Computed values

monoclinic YCuSe2 (C2/m) was studied in r2SCAN meta-GGA, where its ΔE(VB1–VB2) equals 0.01 eV. Within r2SCAN+rVV10, triclinic C17H11Cl2N3O (P-1) is found to have a ΔE(VB1–VB2) of 0.02 eV. monoclinic CsKCeS3 (C2/c) was studied in r2SCAN+rVV10, where its ΔE(VB1–VB2) equals 0.00 eV. triclinic C14H15IO4S (P-1) was studied in r2SCAN+rVV10, where its ΔE(VB1–VB2) equals 0.02 eV. Within r2SCAN+rVV10, orthorhombic BaCe2ZnP4 (Cmcm) is found to have a ΔE(VB1–VB2) of 0.00 eV. orthorhombic ReO2Cl3 (Pnnm) was studied in r2SCAN+rVV10, where its ΔE(VB1–VB2) equals 0.00 eV. Within r2SCAN+rVV10, monoclinic Cs3Sm2AcSe6 (C2/m) is found to have a ΔE(VB1–VB2) of 0.00 eV. Within r2SCAN meta-GGA, rhombohedral CaAl2O(BO3)2 (R-3c) is found to have a ΔE(VB1–VB2) of 0.00 eV. Within r2SCAN meta-GGA, hexagonal MgO (P63mc) is found to have a ΔE(VB1–VB2) of 0.03 eV. Within r2SCAN meta-GGA, orthorhombic YCuZrS4 (Imma) is found to have a ΔE(VB1–VB2) of 0.05 eV. Within r2SCAN+rVV10, orthorhombic CaLaAuTe3 (Cmcm) is found to have a ΔE(VB1–VB2) of 0.00 eV. AlNbO4 (Pbcn) was studied in r2SCAN meta-GGA, where its ΔE(VB1–VB2) equals 0.00 eV. rhombohedral Ag3TeI (R3) was studied in r2SCAN+rVV10, where its ΔE(VB1–VB2) equals 0.02 eV. monoclinic RuP4 was studied in r2SCAN meta-GGA, where its ΔE(VB1–VB2) equals 0.00 eV. Al2S3 (Fddd) was studied in r2SCAN meta-GGA, where its ΔE(VB1–VB2) equals 0.00 eV. Within r2SCAN+rVV10, monoclinic C16H15N3O2 (Cc) is found to have a ΔE(VB1–VB2) of 0.00 eV.